SbNbC2 (space group R3m) was studied in PBE+D3(BJ), where its lowest optical phonon at the zone centre (negative if imaginary) equals 73.51 cm⁻¹.